SrHfS3 (strontium hafnium sulfide) (R-3); Meep, on r2SCAN with the gap of HSE06; WGP extinction ratio at 193 nm 40.1 dB; WGP transmittance at 193 nm 26 %
AgTaO3 (silver tantalum oxide) (R-3c), gap: HSE06, wavelength: 193, period: 100, width: 30, height: 150; Meep, on r2SCAN with the gap of HSE06; WGP extinction ratio at 193 nm 39.1 dB; WGP transmittance at 193 nm 25 %
CoRuN2 (cobalt ruthenium nitride) (I-42d); Meep, on r2SCAN; WGP extinction ratio at 193 nm 13.6 dB; WGP transmittance at 193 nm 25 %
Y2AlTeSeBr3Cl2 (C2); Meep, on r2SCAN with the gap of HSE06; WGP extinction ratio at 193 nm 53.4 dB; WGP transmittance at 193 nm 28 %
LiGe3N4 (Aea2); Meep, on r2SCAN+rVV10 with the gap of HSE06; WGP extinction ratio at 193 nm 32.1 dB; WGP transmittance at 193 nm 24 %
La3Mg2N4 (lanthanum magnesium nitride) (R-3m); Meep, on r2SCAN; WGP extinction ratio at 193 nm 34.3 dB; WGP transmittance at 193 nm 27 %
α-Cu3V2O8; Meep, on r2SCAN+U with the gap of HSE06; WGP extinction ratio at 193 nm 32.3 dB; WGP transmittance at 193 nm 28 %
ordered KInTe0.5S1.5 (C2/c); Meep, on r2SCAN+rVV10 with the gap of HSE06; WGP extinction ratio at 193 nm 34.5 dB; WGP transmittance at 193 nm 26 %
NaBa4Ge2ON5 (P-1); Meep, on r2SCAN with the gap of HSE06; WGP extinction ratio at 193 nm 41.6 dB; WGP transmittance at 193 nm 29 %
GaGeNbO6 (P-42_1m); Meep, on r2SCAN with the gap of HSE06; WGP extinction ratio at 193 nm 41.7 dB; WGP transmittance at 193 nm 28 %
As2O2S (P1), gap: G0W0, wavelength: 193, period: 100, width: 30, height: 150; Meep, on r2SCAN+rVV10 with the gap of G0W0 from r2SCAN; WGP extinction ratio at 193 nm 37.8 dB; WGP transmittance at 193 nm 25 %
BiScCl6 (bismuth scandium chloride) (R3), gap: G0W0, wavelength: 193, period: 100, width: 30, height: 150; Meep, on r2SCAN with the gap of G0W0 from r2SCAN; WGP extinction ratio at 193 nm 18.1 dB; WGP transmittance at 193 nm 33 %
GeClF (P2_13); Meep, on r2SCAN with the gap of HSE06; WGP extinction ratio at 193 nm 43.2 dB; WGP transmittance at 193 nm 28 %
CaDyTiNbO4N2 (Pm); Meep, on r2SCAN with the gap of HSE06; WGP extinction ratio at 193 nm 42.5 dB; WGP transmittance at 193 nm 28 %
Mg2TaN3 (C2/c), gap: HSE06, wavelength: 193, period: 100, width: 30, height: 150; Meep, on r2SCAN with the gap of HSE06; WGP extinction ratio at 193 nm 25.3 dB; WGP transmittance at 193 nm 28 %
ReRu2Al3Ge2 (rhenium ruthenium aluminum germanide) (P4/mmm), gap: HSE06, wavelength: 193, period: 100, width: 30, height: 150; Meep, on r2SCAN; WGP extinction ratio at 193 nm 26.8 dB; WGP transmittance at 193 nm 35 %